Calculated properties

Calculations on SrCaMgSi₂O₇ in No. 4 with diffusion Monte Carlo on cohesion (with LDA's fixed nodes) yield a cohesive energy by diffusion Monte Carlo of 6.106 eV per atom.